Simulation summary

When SrTiO3 [R-3] is calculated with r²SCAN, the energy separation between the two highest valence bands is 0.00 eV. We ran r2SCAN shifted to the HSE06 gap with spin–orbit coupling on CdTe [P4_2/mnm] and found that its real part of the refractive index at 589 nm with the electric field perpendicular to c is 2.89 and its refractive index nc at 589 nm is 2.92. In the lab, CdTe (F-43m) shows a refractive index of 2.69 (single crystal, typical value). When wurtzite BeS is calculated with r²SCAN, the mean Be Bader volume is 2.0 Å³ and the mean S Bader volume is 26.9 Å³. When HfTi2Te4 [C2/m] is calculated with r2SCAN+rVV10, the elastic stiffness constant C46 is 6.2 GPa. We ran r²SCAN on Sc6As2Te3Se [C2/m] and found that its ρ × λ (worst axis) is 42.6 ×10⁻¹⁶ Ω m². We ran r²SCAN on Na2Cd(SO4)2 [C2/c] and found that its dE_g/dP is 96.9 meV/GPa, its calculated volume deformation potential of the band gap aV is -4.42 eV, its calculated aV (lowest direct gap) is -4.80 eV and its hydrostatic bulk modulus is 45.6 GPa. When Ca2Pd2Ag [Immm] is calculated with r²SCAN, the mean Ca Bader volume is 14.4 Å³, the mean Pd Bader volume is 27.2 Å³ and the mean Ag Bader volume is 25.9 Å³. When Pd5CuSn2 [Pbam] is calculated with r²SCAN, the bulk modulus B is 160 GPa. When SrNi3B [Imma] is calculated with r²SCAN, the volume per atom is 15 Å^3/atom. We ran r²SCAN on RbFeIrAs2 [I-4m2] and found that its distance between the nearest iron and arsenic atoms is 2.42 Å, its distance between the nearest iridium and arsenic atoms is 2.42 Å and its distance between the nearest rubidium and arsenic atoms is 3.55 Å. When Pd4AlSn [Pnma] is calculated with r²SCAN, the Fermi-level density of states is 0.33 per eV per atom. We ran r2SCAN+rVV10 on Rb2CaEuSb2 [P-4m2] and found that its ΔEf is -1.0 eV per atom. We ran r²SCAN on Ti2CrIr2PdAl2 [P-4m2] and found that its imaginary part of the interband dielectric function at 0.5 eV is 46, its imaginary part of the interband dielectric function at 0.75 eV is 37, its imaginary part of the interband dielectric function at 1 eV is 26, its imaginary part of the interband dielectric function at 1.25 eV is 16, its imaginary part of the interband dielectric function at 1.5 eV is 16 and its imaginary part of the interband dielectric function at 2 eV is 21. When MnPS3 [R-3] is calculated with r2SCAN+rVV10 shifted to the HSE06 gap, the real part of the refractive index at 589 nm with the electric field perpendicular to c is 2.69 and the refractive index nc at 589 nm is 2.32. When NbV5Fe6 [Cmmm] is calculated with r²SCAN, the magnetization is 0.39 T and the degree of spin polarisation at the Fermi energy is 38 %. When Y4Mg3Ru [P4/mmm] is calculated with r²SCAN, the color coordinate L* is 76, the CIE a* is 1, the colour coordinate b* is 1 and the CIELAB chroma C* is 2. We ran r2SCAN+U on Mg14CoCrO16 [Pmmm] and found that its magnetization is 0.22 T and its degree of spin polarisation at the Fermi energy is -61 %. We ran r2SCAN+rVV10 on C10H18Cl2CoN6 [P-1] and found that its E_above_hull is 156 meV/atom, its atomization energy per atom is 4.41 eV per atom and its volumetric mass density is 1.63 g/cm3. We ran r²SCAN on NiAuGe2 [P-3m1] and found that its reflectance dip wavelength is 410 nm and its reflectance R(λ_dip) is 50 %. We ran r2SCAN+rVV10 on Mn2Ga2S5 [P-3m1] and found that its net spin moment is 0.0 μB per atom. When YAgOSe [P4/nmm] is calculated with HSE06, the calculated minimum vertical gap between the valence and conduction bands is 2.01 eV and the calculated fundamental gap including spin–orbit effects is 1.91 eV. When Rb3U2O7 [Cmcm] is calculated with HSE06, the calculated minimum vertical gap between the valence and conduction bands is 2.88 eV. When MnNi2Au [P4/mmm] is calculated with r²SCAN, the ratio of absorption cross-section to particle volume for a small sphere suspended in water at wavelengths of 400 to 700 nm is 12 μm²/μm³ and the ratio of absorption cross-section to particle volume for a small sphere suspended in water at wavelengths of 700 to 1350 nm is 5.8 μm²/μm³. When TlCaScCl6 [P-31c] is calculated with r2SCAN+rVV10, the Vzz at the Sc nucleus is -0.29 ×10²¹ V/m², the scandium electric field gradient (EFG) asymmetry parameter is 0.00, the Sc quadrupolar coupling constant CQ (absolute value) is 1.52 MHz, the highest Sc NQR frequency is 0.326 MHz, the Vzz at the Cl nucleus is 4.64 ×10²¹ V/m² and the chlorine electric field gradient (EFG) asymmetry parameter is 0.82. We ran r²SCAN on Sc2Au6In [C2/m] (remark: metallic, and in good metals electrons carry most of the heat) and found that its ratio of bulk to shear moduli (K/G) is 4.31, its longitudinal speed of sound is 3.42 km/s, its S-wave velocity VS is 1.44 km/s, its mean sound speed is 1.63 km/s, its Debye temperature (ΘD) is 183 K and its κph,min is 0.50 W/m·K. We ran r²SCAN on Ti8Se3 [C2/m] and found that its Fermi-level DOS projected onto Ti 3d orbitals (per eV per Ti atom) is 0.82 and its Fermi-level DOS projected onto Se 4p orbitals (per eV per Se atom) is 0.041. When ScZrPtGa [Amm2] is calculated with r²SCAN, the ΔEf is -1.0 eV per atom. When Ba2Pd3Bi5 [Ibam] is calculated with r2SCAN+rVV10, the plasma energy ħω_p is 3.30 eV, the root mean square (RMS) electron velocity on the Fermi surface is 5.38 ×10⁵ m/s, the ρλ is 25.9 ×10⁻¹⁶ Ω m², the lowest free-carrier plasma energy is 2.14 eV, the ωp,max is 4.05 eV and the ρλ along the most favorable axis is 17.5 ×10⁻¹⁶ Ω m². We ran r²SCAN on weberite-type La3NbO7 [Pnma] and found that its elastic stiffness constant C11 is 224 GPa, its elastic stiffness constant C12 is 114 GPa, its elastic stiffness constant C13 is 57.4 GPa, its elastic stiffness constant C22 is 244 GPa, its elastic stiffness constant C23 is 81.3 GPa and its elastic stiffness constant C33 is 118 GPa. We ran r2SCAN+U on Ba5Sm8Mn4O21 [I4/m] and found that its mean Ba Bader volume is 24.1 Å³, its mean Sm Bader volume is 15.0 Å³, its mean Mn Bader volume is 10.4 Å³ and its mean O Bader volume is 14.3 Å³. We ran r2SCAN+rVV10 on RuIrTe6 [P-1] and found that its ratio of absorption cross-section to particle volume for a small sphere suspended in water at wavelengths of 400 to 700 nm is 9.2 μm²/μm³ and its ratio of absorption cross-section to particle volume for a small sphere suspended in water at wavelengths of 700 to 1350 nm is 4.4 μm²/μm³. When BiInTaO6 [P4_2nm] is calculated with r²SCAN, the Vzz at the Bi nucleus is -11.7 ×10²¹ V/m², the bismuth electric field gradient (EFG) asymmetry parameter is 0.93, the Bi quadrupolar coupling constant CQ (absolute value) is 119 MHz, the highest Bi NQR frequency is 18.4 MHz, the Vzz at the In nucleus is 7.25 ×10²¹ V/m² and the indium electric field gradient (EFG) asymmetry parameter is 0.09.